DFT results

Calculations on cyclo-CCH(O)CH2CH2CCHCH2CH2 adsorbed on Ir(100) with rev-vdW-DF2 (remark: some starts fell apart, so it may be short-lived) yield a shortest O–Ir bond length between adsorbate and surface of 2.08 Å, a shortest C–Ir bond length between adsorbate and surface of 2.06 Å, a r(O–C) within the adsorbate of 1.45 Å and a length of the longest C-C bond within the adsorbed species of 1.56 Å.